First-principles data

## Pd at the (20-21)[1-210] symmetric tilt grain boundary in hcp Ru, substituting for Ru 1.2 Å from the boundary plane, one solute atom per 0.72 nm²
r²SCAN results
remark: this method missed its lab check
energy of the segregated solute minus that of the solute on a substitutional site in bulk Ru: -0.24 eV

## GaAs, Si_As–Vac_As, in its lowest form at each charge
DD-r²SCAN results
lowest of the three principal elastic dipole components, charge +2, Fermi level pinned to the VBM (positive = lattice dilation): 8.5 eV
intermediate principal value of the elastic dipole tensor (positive = expansive) for charge state +2, Fermi level at the VBM: 9.9 eV
maximum principal elastic dipole, charge +2, EF − E_VBM = 0 (positive for expansion): 10.4 eV

## SiH4* → SiH3* + H* on Rh(211) already carrying 5.6 × 10¹⁴ Cl adatoms/cm², 1.07 nm² cell
optB88-vdW//rev-vdW-DF2 results
remark: the same calculation in rev-vdW-DF2 missed its lab check on clean surfaces' barriers; an adsorbed state may be short-lived; no saddle, as the path falls straight to the products; the top lies below the separated reactants or products
height of the proposed path's energy maximum above the individually adsorbed products: 1.82 eV

## Si3H8* → SiH3SiHSiH3* + H* over Si-terminated Mo3Si(110) in the presence of 3.7 N(CH3)2 per nm², 1.35 nm² cell
optB88-vdW//rev-vdW-DF2 results
remark: not checked against measurements; the layer rearranges into a higher form than its reference, and a lower one may exist; an adsorbate has partly split; the search may have missed a lower arrangement of the layer
surface reaction energy ΔE, each adsorbate in its own cell: -0.42 eV